Calculated properties

With PBE0-D3(BJ), we obtain for the gas-phase reaction AlF(OH)2 → Al(OH)2 + F a Al-F distance to the leaving ligand in the reactant of 1.642 Å, a total Wiberg-Mayer bond order to the leaving ligand of 0.65, a relaxed force constant of the bond that breaks of 473 N/m, a Bader charge on the leaving ligand in the reactant of -0.87 e and an electronic dissociation energy to unrelaxed fragments of 636 kJ/mol.
With PBE0-D3(BJ), we obtain for the gas-phase reaction AlF2Cl → AlFCl + F a Al-F distance to the leaving ligand in the reactant of 1.631 Å, a total Wiberg-Mayer bond order to the leaving ligand of 0.66, a relaxed force constant of the bond that breaks of 500 N/m, a Bader charge on the leaving ligand in the reactant of -0.86 e and an electronic dissociation energy to unrelaxed fragments of 623 kJ/mol.
With PBE0-D3(BJ), we obtain for the gas-phase reaction AlH2F → AlH2 + F a Al-F distance to the leaving ligand in the reactant of 1.651 Å, a total Wiberg-Mayer bond order to the leaving ligand of 0.66, a relaxed force constant of the bond that breaks of 451 N/m, a Bader charge on the leaving ligand in the reactant of -0.88 e and an electronic dissociation energy to unrelaxed fragments of 647 kJ/mol.